Computed values

Ag3PSe4 (Pmn21) / derived from a search for surface states (r2SCAN+rVV10) / bulk bandgap retention at the surface with a semilocal functional: 90 %
RaTi2O5 (Pnma, orthorhombic) / derived from a search for surface states (r2SCAN) / bulk bandgap retention at the surface with a semilocal functional: 99 %
zinc-blende BeSe (F-43m) / derived from a search for surface states (r2SCAN) / bulk bandgap retention at the surface with a semilocal functional: 91 %
chalcopyrite cadmium silicon arsenide / derived from a search for surface states (r2SCAN) (remark: may differ on a face or cut of like energy) / bulk bandgap retention at the surface with a semilocal functional: 79 %
BeGeN2 (Pna2_1, orthorhombic) / derived from a search for surface states (r2SCAN) (remark: may differ on a face or cut of like energy) / bulk bandgap retention at the surface with a semilocal functional: 72 %
Sr3Ga2O6 (I4/mmm, tetragonal) / derived from a search for surface states (r2SCAN) / bulk bandgap retention at the surface with a semilocal functional: 100 %
ZnAl2GeN4 (Pmn21) / derived from a search for surface states (r2SCAN) (remark: may differ on a face or cut of like energy) / bulk bandgap retention at the surface with a semilocal functional: 48 %
Mg2Ge3O8 (R-3m, rhombohedral) / derived from a search for surface states (r2SCAN) / bulk bandgap retention at the surface with a semilocal functional: 100 %
zinc telluride / derived from a search for surface states (r2SCAN) / bulk bandgap retention at the surface with a semilocal functional: 100 %
HgZn2Te2S (Cmc2_1, orthorhombic) / derived from a search for surface states (r2SCAN+rVV10) (remark: may differ on a face or cut of like energy) / bulk bandgap retention at the surface with a semilocal functional: 100 %
Zn2SnGeP4 (I-4, tetragonal) / derived from a search for surface states (r2SCAN) (remark: may differ on a face or cut of like energy) / bulk bandgap retention at the surface with a semilocal functional: 53 %
SrLa2O4 (Fd-3m, cubic) / derived from a search for surface states (r2SCAN) / bulk bandgap retention at the surface with a semilocal functional: 76 %